Simulation summary

Q: What does r2SCAN on r2SCAN+rVV10 geometries give for a surface Ge atom (bonded to 3 Ge, and to C of the adsorbate; 0.4 Å below the adsorbate-free surface's top heavy atom; one of 2 alike) beside intact adsorbed benzene on clean Ge(100)-p(2×2) with buckled dimers (areal coverage of 0.78 per square nanometer)?
A: The Bader atomic charge q(Ge) in the electronic ground state is 0.29 e, the q$_{Bader}$(Ge) with the core hole (hole charge included) is -0.04 e and the difference between the highest and lowest initial-state Ge 3d5/2 shifts of like atoms is 0.16 eV.